DFT results

According to LC-ωPBE-D3(BJ)/SMD//B3LYP-D4, the aqueous cleavage of the Si-H bond of Si(SiH3)3-H (a cluster model of silicon) by NH2O⁻ (3 further explicit waters, etchant at 1 mol/L, associative path) (remark: this method missed its lab check) has a largest free energy barrier at 25 °C measured from the reactants or any preceding minimum of 81.4 kJ/mol and a lg(k/s⁻¹) per bond from Eyring theory at 25 °C and c(etchant) = 1 mol/L of -1.5.

At the r2SCAN meta-GGA level, the (21-32) twin boundary in hcp Hf (remark: not checked against measurements; may depend on the cell's size; the boundary is a wide layer) shows a work of separation of 3.21 J m-2.